{"formula": "Ti₈C₄NO₃", "sg": "R3̄m", "xc": "OFR2", "density of states within about 0.4 eV of the Fermi level [states/eV per atom]": 0.386}
{"formula": "Ti₂Ru₄PtAl₃", "sg": "Cm", "case": "Ga_Al (next to 3 Al, 8 Ru and 3 Ti), 1 of 9 replaced", "xc": "HSE06", "density of states within about 0.4 eV of the Fermi level [states/eV per atom]": 0.265}
{"formula": "Zr₅O₈", "sg": "R3̄m", "xc": "r2SCAN", "density of states within about 0.4 eV of the Fermi level [states/eV per atom]": 0.216}
{"formula": "MgSc₂Al₉", "sg": "P4/mmm", "case": "W_Sc, 1 of 8 replaced", "xc": "SOGGA11", "density of states within about 0.4 eV of the Fermi level [states/eV per atom]": 0.397}
{"formula": "ScPt2Ag", "sg": "I4/mmm", "case": "Cu substituting for Ag, 1 in 8", "xc": "r2SCAN", "density of states within about 0.4 eV of the Fermi level [states/eV per atom]": 0.331}
{"formula": "ZrTiV₂N₄", "sg": "R3m", "case": "O_N (site 4 of 8), with 12.5% oxygen", "xc": "r2SCAN", "density of states within about 0.4 eV of the Fermi level [states/eV per atom]": 0.609}
{"formula": "VIr₇", "sg": "Fm3̄m", "case": "neutral Vac_Ir (next to 12 Ir), 32-atom supercell", "xc": "rMGGAC", "density of states within about 0.4 eV of the Fermi level [states/eV per atom]": 0.751}
{"formula": "NbMo₃S₃Se₅", "sg": "Cm", "case": "Bi_S (next to 2 Mo and 1 Nb), 1 of 6 replaced", "xc": "rVV10", "remark": "doubtful: it relaxed to a cell whose proportions differ from the given one's by over 8%", "density of states within about 0.4 eV of the Fermi level [states/eV per atom]": 0.303}